First-principles data

When Cu3Zn2O5 in P2 is calculated with r²SCAN, the highest magnetic moment on any atom is 0.62 μ_B and the FM stabilisation energy against the most favourable competing order is -48 meV per magnetic atom.

We ran r²SCAN on triclinic Na₄SrLa₃Ta₂V₆O₂₄ in P1, no. 1 (remark: the magnetic order is undecided) and found that its highest magnetic moment on any atom is 0.99 μ_B, its saturation magnetization is 0.05 T, its abs((N_↑ − N_↓)/(N_↑ + N_↓)) at E_F is 47 % and its FM stabilisation energy against the most favourable competing order is -5 meV per magnetic atom.